Computed values

The neutral point defect V<sub>C</sub> in orthorhombic Sc<sub>3</sub>CoC<sub>4</sub> (space group Immm) (under carbon-rich conditions) was studied in DFT (r2SCAN), where its defect formation energy equals 1.71 eV.
Within DFT (r2SCAN), the neutral point defect V<sub>O</sub> in trigonal PbGe<sub>4</sub>O<sub>9</sub> (space group P321) (under oxygen-rich conditions) is found to have a defect formation energy of 3.08 eV.
The neutral point defect v<sub>O</sub> in monoclinic CaVSiO<sub>5</sub> (space group P2<sub>1</sub>/c) (under oxygen-rich conditions) was studied in r²SCAN+U, where its defect formation energy equals 3.63 eV.
The neutral point defect V<sub>Si</sub> in trigonal InSiS<sub>3</sub> (space group P-31m) (under silicon-rich conditions) was studied in r²SCAN+rVV10, where its defect formation energy equals 3.05 eV.
The neutral point defect V<sub>Pt</sub> in orthorhombic PtCdSi (space group Pnma) (under platinum-rich conditions) was studied in DFT (r2SCAN), where its defect formation energy equals 2.43 eV.
The neutral point defect V<sub>N</sub> in monoclinic Zr<sub>2</sub>TiN<sub>2</sub> (space group C2/m) (under nitrogen-rich conditions) was studied in DFT (r2SCAN), where its defect formation energy equals 4.33 eV.
The neutral point defect V<sub>O</sub> in geikielite (MgTiO<sub>3</sub>) (under oxygen-rich conditions) was studied in DFT (r2SCAN), where its defect formation energy equals 6.41 eV.
The neutral point defect V<sub>O</sub> in orthorhombic KSbTeO<sub>6</sub> (space group Imma) (under oxygen-rich conditions) was studied in hybrid DFT (HSE06), where its defect formation energy equals 2.50 eV.
Within DFT (r2SCAN), a neutral Al vacancy in Ta12Al3C8 (space group P63/mcm) (Al-rich) is found to have a defect formation energy of 2.69 eV.
Within r²SCAN+rVV10, the neutral point defect V<sub>Ag</sub> in tetragonal AgZnGaS<sub>3</sub> (space group I-42d) (under silver-rich conditions) is found to have a defect formation energy of 1.02 eV.
Within DFT (r2SCAN), the neutral point defect V<sub>Ir</sub> in orthorhombic Ir<sub>3</sub>Zn<sub>5</sub> (space group Cmmm) (under iridium-rich conditions) is found to have a defect formation energy of 0.44 eV.
The neutral point defect v<sub>V</sub> in orthorhombic TaVB<sub>3</sub> (space group Cmcm) (under vanadium-rich conditions) was studied in DFT (r2SCAN), where its defect formation energy equals 3.58 eV.
The neutral point defect V<sub>O</sub> in cubic Nd<sub>2</sub>Hf<sub>2</sub>O<sub>7</sub> (space group Fd-3m) (under oxygen-rich conditions) was studied in DFT (r2SCAN), where its defect formation energy equals 6.60 eV.
Within DFT (r2SCAN), a neutral Pd vacancy in Ti2Pd9Bi (space group P4/mmm) (Pd-rich) is found to have a defect formation energy of 0.52 eV.
Within DFT (r2SCAN), a neutral Ag vacancy in Ag3TaS4 (space group P-43m) (Ag-rich) is found to have a defect formation energy of 1.05 eV.
A neutral S vacancy in ScIn3S6 (space group R3) (S-rich) was studied in DFT (r2SCAN), where its defect formation energy equals 2.47 eV.